## Al6 Ga4 Sn1 (Immm, No. 71), wavelength: 633, thickness: 10
r2SCAN, from the optical spectrum results
plasma frequency of the Drude term: 9.16 eV

## Ac2 C1 Cl2 (R-3m, No. 166)
r2SCAN+rVV10 results
net magnetic moment μ: 0.0 μB per atom

## Ag1 Cs1 Hg3 O4 (P4bm, No. 100), temperature: 300
Boltzmann equation in PET-MAD, on a structure that the potential relaxed and DFT didn't results
orientationally averaged κ_ph at T = 300 K from the BTE with MLIP force constants: 0.57 W/(m·K)
highest principal lattice thermal conductivity at 300 K from the Peierls–Boltzmann equation with a machine-learned force field: 0.61 W/(m·K)
Boltzmann-transport lattice thermal conductivity κ_l along the poorest-conducting direction at 300 K from a machine-learned force field: 0.51 W/(m·K)
ratio of largest to smallest principal lattice thermal conductivity at 300 K from the phonon Boltzmann equation with a machine-learnt potential: 1.20
Tr(κ_L)/3 of the isotope-pure crystal at 300 K from the phonon Boltzmann equation with an ML interatomic potential: 0.58 W/(m·K)
average phonon broadening relative to mode frequency at 300 K from the BTE with a machine-learning force field: 5.4 %

## As2 Hg2 Li1 Na1 (P-3m1, No. 164)
r2SCAN results
calculated band gap: 0.0 eV

## Br4 Hf1 O1 Zr3 (R3m, No. 160)
r2SCAN+rVV10 results
net magnetic moment μ: 0.0 μB per atom

## Ag1 Cd1 N3 O6 (R3, No. 146)
r2SCAN results
cell volume per atom: 15 Å³ per atom

## MgZn2As2 (P-3m1)
r2SCAN+rVV10 results
electron density-of-states effective mass: 0.69 m0
minimum directional electron effective mass: 0.18 m0
electron effective mass in the heaviest direction: 0.20 m0
CB to CB+1 separation ΔE at the CBM k-point: 1.44 eV
hole density-of-states effective mass: 1.40 m0
minimum eigenvalue of the hole effective-mass tensor: 0.65 m0

## KBi2O2Cl3 (Cmcm)
r2SCAN results
ε_∞: 4.15
lowest optical phonon frequency at Γ: 31 cm^-1
highest Γ-point phonon frequency including LO–TO splitting: 529 cm^-1

## Ni1 Pd1 Zn2 (I4/mmm, No. 139)
PBEsol results
mass per unit volume: 9.70 g/cm3
electronic DOS g(E_F): 0.25 per eV per atom

## Ac1 Ag1 Te3 Tl2 (R3m, No. 160)
r2SCAN+rVV10 results
E_f: -0.8 eV atom⁻¹

## B1 C4 Na1 O8 (I-42m, No. 121)
HSE06 results
calculated direct band gap: 5.64 eV

## Br6 Ga2 Sr1 (Pnma, No. 62)
r2SCAN results
net magnetic moment μ: 0.0 μB per atom

## LiSrLaI6 (P-31c)
r2SCAN results
E_f: -1.7 eV atom⁻¹

## Ag1 Ba1 Cu1 S2 (I-4m2, No. 119)
r2SCAN results
calculated band gap: 1.3 eV

## Ge3 Sn2 Y3 (Cmcm, No. 63)
r2SCAN+rVV10 results
spin polarization of the current (negative for minority spin): 0.0 %
root-mean-square Fermi speed ⟨v_F²⟩^(1/2): 5.23 10⁵ m/s
lowest Drude plasma frequency in any crystal direction: 1.41 eV
resistivity scaling figure of merit ρ_0 × λ: 21.4 10⁻¹⁶ Ω m²
minimum ρλ over the transport axes: 11.9 10⁻¹⁶ Ω m²
ρ_0λ along the worst transport axis: 94.8 10⁻¹⁶ Ω m²

## Al1 Be2 Li1 S4 (I-42m, No. 121)
r2SCAN results
calculated direct band gap: 3.70 eV

## Li2BeSiS4 (I-42m)
time-dependent LDA results
main peak position of the TDDFT energy-loss function: 19.1 eV

## TiCu4Ag (F-43m)
r2SCAN results
cell volume per atom: 13 Å³ per atom

## Cs1 In1 S4 Si1 (P4/nbm, No. 125)
r2SCAN+rVV10 results
cell volume per atom: 33 Å³ per atom

## O5 Se1 Ti1 (Pnma, No. 62), window: 700 1400
r2SCAN+rVV10 results
highest Γ-point phonon frequency without LO–TO splitting: 1005 cm^-1

## CaI2·H2O (Imm2, No. 44)
r2SCAN+rVV10 results
mass per unit volume: 4.02 g/cm3

## F4 Hg1 Zn1 (P2/c, No. 13)
r2SCAN results
mass per unit volume: 7.23 g/cm3
energy above the lowest-energy combination of other phases: 21 meV per atom
cohesive energy: 2.99 eV atom⁻¹

## La2 O10 Si3 Zn1 (P-1, No. 2)
r2SCAN results
remark: without LO-TO splitting
top zone-centre optical mode: 970 cm^-1

## GaMoO4 (C2/m)
r2SCAN+D4 results
cell volume per atom: 10 Å³ per atom